Calculated properties

- Cu2ZnSnS4 (I-4), Hf substituting for Cu (site 1 of 2), 1 in 8: DFT-r2SCAN cell length a 5.488 Å, lattice constant c 11.03 Å, doped-site bond distance d<sub>avg</sub>, averaged over the 4 nearest neighbours 2.404 Å, per-atom volume change ΔV/V<sub>0</sub> 4.804 %
- Ga<sub>2</sub>La<sub>3</sub>Rh<sub>4</sub> (#12): DFT-r2SCAN cell length a 10.44 Å, b-axis length 4.235 Å, lattice constant c 8.663 Å, crystal density 8.454 g/cm³, nearest-neighbor distance averaged over all atoms 2.673 Å, interaxial angle β in the conventional cell 97.18 deg
- Rb4Sn2Te9I (Cm), middle pair: DFT-r2SCAN cell length a 16.82 Å, b-axis length 12.71 Å, lattice constant c 12.20 Å, minimum distance between the two iodine atoms 4.304 Å
- A15 AlNb<sub>3</sub> (#223), Bi incorporated on the Nb sublattice, 1 out of 24: DFT-r2SCAN cell length a 5.212 Å, doped-site bond distance d<sub>avg</sub>, averaged over the 14 nearest neighbours 3.122 Å, per-atom volume change ΔV/V<sub>0</sub> 1.699 %